First-principles data

Compound	Symmetry	System	Method	Remark	Isotropic ³⁹K hyperfine coupling a [MHz]	Axial ³⁹K hyperfine coupling b (A∥ = a + 2b) [MHz]
α-quartz SiO2	No. 154	Ge–K defect pair (Ge(Si)–K(i)), charge 0, spin 1/2, about C1 symmetry, nucleus: K with 8 O at 2.43 to 2.88 Å, part of the defect, 3.09 Å from the atom with the most spin	r²SCAN on HSE06 geometries	this charge is never the stable one; the isotropic part lacks core polarization	1.04	0.09